Crystal & Space group & Method & Shear modulus [GPa] & Young's modulus [GPa] \\
\hline
Ag2Ti2O2(AsO4)(PO4) & Pna21 & r2SCAN+rVV10 & 44 & 110 \\